formula  symmetry  case  theory  lattice parameter c [Å]  D_calc [g/cc]  mean nearest-neighbour distance [Å]  minimum first-shell coordination distance d_min of In [Å]  distance from In to its farthest first-shell neighbor [Å]
In3MgBa  I-4m2  +1.5% uniaxial strain along [100]  DFT (r2SCAN)  12.55  5.657  3.076  2.870  2.983